Zn7HfTaO4N5(0 1 0) surface [Cc] / the study of adsorption in HSE06+D4 (starting from r2SCAN's structures) / C* adsorption energy ΔE_ads (hybrid DFT, HSE06+D4) 4.07 eV
RuIr3Sn8(1 1 1) surface [Pm-3m] / the study of adsorption in HSE06+D4 (starting from r2SCAN's structures) / C* adsorption energy ΔE_ads (hybrid DFT, HSE06+D4) 3.68 eV / adsorption energy E_ads of CH3 calculated using HSE06 with the D4 dispersion correction 0.72 eV / HSE06-D4 adsorption energy of C relative to that of CH3 2.96 eV
Hf2Ir2SnTe(1 1 2) surface [P-4m2] / the study of adsorption in HSE06+D4 (starting from r2SCAN+rVV10's structures) / C* adsorption energy ΔE_ads (hybrid DFT, HSE06+D4) 3.20 eV
Cr3Nb9S16 [P-3m1], (0001) surface / the study of adsorption in HSE06+D4 (starting from r2SCAN's structures) / C* adsorption energy ΔE_ads (hybrid DFT, HSE06+D4) 3.82 eV